First-principles data

tetragonal AgAlSiSe4 [I-4, No. 82] (+1% uniaxial strain along [001]) was studied in r²SCAN, where its mean atomic volume equals 24.8 Å3/atom.

rhombohedral MoSbF6 [R-3, No. 148] was studied in PBEsol+U, where its highest spin magnetic moment among all atomic sites equals 2.366 μB.